transition-state theory on HSE06-D3(BJ)//r2SCAN+rVV10 run on a-SiO2 with a surface OH coverage of 4.1 per nm², reaction O-H* + Ru(tmm)(CO)3 → O-Ru(CO)3(tmm·H)* (Ru(tmm)(CO)3 = tricarbonyl(trimethylenemethane)ruthenium), 1.45 nm² slab cell, gas phase at 10 Pa (remark: r2SCAN+rVV10 missed its lab check on sticking probabilities; one patch of a glass that a learned potential made; the product can fall back, so it assumes a further step that takes 1 s; the reference surface relaxed to a lower form; the slab has a lower form) finished: log10 of the net turnover frequency in s⁻¹ at 150 °C, neglecting competing reactions = -3.0, log10 of the net turnover frequency in s⁻¹ at 250 °C, neglecting competing reactions = -4.9, log10 of the net turnover frequency in s⁻¹ at 350 °C, neglecting competing reactions = -6.4, log10 of the net turnover frequency in s⁻¹ at 450 °C, neglecting competing reactions = -7.5
transition-state theory on r2SCAN+rVV10 run on bare Ru(0001), reaction RuCp2 → C10H9Ru* + H* (by C-H scission; RuCp2 = bis(cyclopentadienyl)ruthenium) at a full inhibitor layer of aniline (bound by aniline → C6H6N* + ½ H2; 1.9 per nm²), less one molecule per cell,, 1.57 nm² cell, gas at 10 Pa (remark: not checked against measurements; assumes that the H is carried off; with estimated vibrations) finished: log10 of the net turnover frequency in s⁻¹ at 150 °C, neglecting competing reactions = 3.6, log10 of the net turnover frequency in s⁻¹ at 250 °C, neglecting competing reactions = 4.2, log10 of the net turnover frequency in s⁻¹ at 350 °C, neglecting competing reactions = 4.1
transition-state theory on optB88-vdW//r2SCAN+rVV10 run on a-HfO2 with a surface OH coverage of 6.7 per nm², reaction O-[C4H12NSi]* + HfCp2Cl2 → O-Hf(C5H5)2Cl* + [C4H12NSi]Cl (HfCp2Cl2 = dichlorobis(cyclopentadienyl)hafnium) at a full inhibitor layer of bis(dimethylamino)dimethylsilane (bound by SiMe2(NMe2)2 + H* → SiC4H12N* + C2H7N; 1.7 per nm²), less one molecule per cell,, 1.19 nm² slab cell, gas phase at 10 Pa (remark: not checked against measurements; an unconfirmed saddle; one patch of a glass that a learned potential made; with estimated vibrations) finished: log10 of the net turnover frequency in s⁻¹ at 150 °C, neglecting competing reactions = -16.8, log10 of the net turnover frequency in s⁻¹ at 250 °C, neglecting competing reactions = -11.2, log10 of the net turnover frequency in s⁻¹ at 350 °C, neglecting competing reactions = -9.0
transition-state theory on HSE06-D3(BJ)//r2SCAN+rVV10 run on a-Al2O3 with a surface OH coverage of 7.2 per nm², reaction O-H* + MoOF4 → O-MoOF3* + HF at a full inhibitor layer of bis(dimethylamino)dimethylsilane (bound by SiMe2(NMe2)2 + H* → SiC4H12N* + C2H7N; 1.8 per nm²), 1.11 nm² slab cell, gas phase at 10 Pa (remark: not checked against measurements; a higher saddle may lie on the way; one patch of a glass that a learned potential made; the slab has a lower form; with estimated vibrations) finished: log10 of the net turnover frequency in s⁻¹ at 250 °C, neglecting competing reactions = 4.2, log10 of the net turnover frequency in s⁻¹ at 400 °C, neglecting competing reactions = 4.2, log10 of the net turnover frequency in s⁻¹ at 550 °C, neglecting competing reactions = 4.0
transition-state theory on HSE06-D3(BJ)//r2SCAN+rVV10 run on amorphous Si3N4 with 4.3 NH2 and 4.3 NH per nm², reaction RuO4 → RuO4* (in which the surface's Si-N bond parts) at a full inhibitor layer of trichloro(propyl)silane (bound by Si(nPr)Cl3 + H* → SiC3H7Cl2* + HCl; 2.6 per nm²), 1.16 nm² cell, gas at 10 Pa (remark: not checked against measurements; from a constrained structure, not a true saddle; its edge-sharing tetrahedra may be unusually reactive; its electronic state is in doubt; one patch of a glass that a learned potential made; the final products' energy is unknown; the slab has a lower form; with estimated vibrations) finished: log10 of the net turnover frequency in s⁻¹ at 150 °C, neglecting competing reactions = -46.5, log10 of the net turnover frequency in s⁻¹ at 250 °C, neglecting competing reactions = -37.5, log10 of the net turnover frequency in s⁻¹ at 350 °C, neglecting competing reactions = -31.3
transition-state theory on rev-vdW-DF2//r2SCAN+rVV10 run on bare W(110), reaction MoOCl4 → MoOCl3* + Cl* at a full inhibitor layer of ethanol (bound by EtOH → C2H5O* + ½ H2; 6.7 per nm²), 1.48 nm² cell, gas at 10 Pa (remark: not checked against measurements; each molecule is taken to wait as the bound ion; from a constrained structure, not a true saddle; includes a rearrangement of the surface; the adsorbed precursor is ionized, so this holds only at about one per cell; the top may be a constrained point on the way into the layer; with estimated vibrations) finished: log10 of the net turnover frequency in s⁻¹ at 250 °C, neglecting competing reactions = -7.9, log10 of the net turnover frequency in s⁻¹ at 400 °C, neglecting competing reactions = -3.5, log10 of the net turnover frequency in s⁻¹ at 550 °C, neglecting competing reactions = -2.6
transition-state theory on r2SCAN+rVV10 run on clean Cu(111), reaction Hf(NMe2)4 → Hf(NMe2)3* + NMe2* (Hf(NMe2)4 = tetrakis(dimethylamido)hafnium) at a full inhibitor layer of 3-hexyne (bound by hexyne → C6H9* + ½ H2; 2.7 per nm²), 1.48 nm² slab cell, gas phase at 10 Pa (remark: not checked against measurements; an unconfirmed saddle; the product can fall back, so it assumes a further step that takes 1 s; with estimated vibrations) finished: log10 of the net turnover frequency in s⁻¹ at 150 °C, neglecting competing reactions = -31.4, log10 of the net turnover frequency in s⁻¹ at 250 °C, neglecting competing reactions = -28.9, log10 of the net turnover frequency in s⁻¹ at 350 °C, neglecting competing reactions = -27.2